Calculated properties

crystal	case	method	remark	result
gas-phase fragmentation of the CrOF$_3$⁻ anion to F⁻ and neutral CrOF$_2$	-	ωB97M-V//ωB97X-D3(BJ)	not checked against measurements; the double hybrid and the other functionals disagree	dissociation energy at 0 K 4.14 eV
amorphous InGaZnO$_4$ with a low mass density of 5.53 g cm⁻³	O atom (bonded to 2 In and 2 Zn; 3.11 Å from the defect) at interstitial H (charge -1; as a hydroxyl; nearest metals In at 2.5 Å, In at 2.7 Å, Zn at 2.7 Å, In at 2.7 Å and In at 2.9 Å)	LAK on r2SCAN geometries	such values missed their lab check; a learned potential made the glass; metals trap two of the electrons, and in HSE06 such forms are almost never as stable as charge +1; includes a lasting rearrangement of the glass; the sign means little, as η is near 1	quadrupole coupling C_Q of ¹⁷O 2.12 MHz